DFT results

When N atoms randomly occupying interstitial sites in CoSi (P213) (defect-to-lattice-site ratio 6.2:100, initial spin moments aligned parallel) is calculated with GGA-PBEsol, the average local moment magnitude is 0.00 μB and the maximum absolute atomic magnetic moment is 0.00 μB.
We ran r2SCAN on PBEsol geometries on randomly placed Si vacancies in CoSi2 (Fm-3m) (12.1 per 100 lattice sites, or 18% of the Si sites, begun with parallel moments) (remark: the lattice partly rebuilt itself on relaxing; a cell changed shape, which a film might not allow; not fully relaxed; this functional tends to overestimate metals' moments) and found that its average local moment magnitude is 0.03 μB and its maximum absolute atomic magnetic moment is 0.92 μB.
When atomic site-swapping disorder in TiSi (Pnma) (Bragg–Williams order parameter 0.50, with 1 for perfect order and 0 for complete disorder, initialized ferromagnetically) is calculated with r2SCAN on PBEsol geometries (remark: the lattice partly rebuilt itself on relaxing; a cell changed shape, which a film might not allow; this functional tends to overestimate metals' moments; relaxed without spin), the average local moment magnitude is 0.02 μB and the maximum absolute atomic magnetic moment is 0.52 μB.
When O atoms randomly occupying interstitial sites in CoAl (Pm-3m) (defect-to-lattice-site ratio 11.8:100, initial spin moments aligned parallel) is calculated with GGA-PBEsol (remark: the interstitials may not be on their most stable site; not fully relaxed), the average local moment magnitude is 0.05 μB and the maximum absolute atomic magnetic moment is 0.86 μB.
When atomic site-swapping disorder in OsSi (Pm-3m) (Bragg–Williams order parameter 0.75, with 1 for perfect order and 0 for complete disorder, initialized ferromagnetically) is calculated with GGA-PBEsol (remark: the lattice partly rebuilt itself on relaxing; relaxed without spin), the average local moment magnitude is 0.00 μB and the maximum absolute atomic magnetic moment is 0.00 μB.
We ran r2SCAN on PBEsol geometries on a random distribution of Ta on the Al sublattice of NiAl (Pm-3m) (defect site fraction 11.8/100 overall, 24% on Al sites, spin-polarized with FM initial guess) (remark: this functional tends to overestimate metals' moments) and found that its average local moment magnitude is 0.01 μB and its maximum absolute atomic magnetic moment is 0.62 μB.
When a random distribution of Mn on the Cu sublattice of Cu (Fm-3m) (defect-to-lattice-site ratio 2.9:100, initial spin moments aligned parallel) is calculated with GGA-PBEsol (remark: from only two cells), the average local moment magnitude is 0.11 μB and the maximum absolute atomic magnetic moment is 3.46 μB.